Compound & Symmetry & System & Theory & Result \\
\hline
C & Fd-3m & Ge on C's site at the 90° Shockley partial, Burgers vector 1/6⟨112⟩, line along ⟨110⟩, glide plane (111), core structure: glide set, with the double-period reconstruction, one defect per 10.1 Å of line & r²SCAN & Ge nearest-neighbour distance at the dislocation core (q = 0) 1.80 Å; Löwdin charge on Ge at the dislocation core in charge state 0 0.99 e; distance of the lowest-energy site from the dislocation core centre, charge state 0 2.4 Å; excess Voronoi cell volume in the defect-free core at its preferred segregation site (charge state 0) 11.8 % \\
Si & Fd-3m & interstitial Ge at the Frank partial of interstitial type, Burgers vector 1/3⟨111⟩, line along ⟨110⟩, fault plane (111), core structure: 5/7 ring, with every atom fourfold, one defect per 15.4 Å of line & r²SCAN & distance between germanium and its closest atom in the bulk, charge +2 2.49 Å; Löwdin charge of Ge in the bulk, charge state +2 0.24 e \\